Formula & Symmetry & Functional & Heat of formation [eV atom⁻¹] \\
\hline
Sc$_3$C$_2$ & R$\bar{3}$c & LDA & -0.5 \\
GaB$_2$N$_2$Sb & P3m1 & LDA & 0.0 \\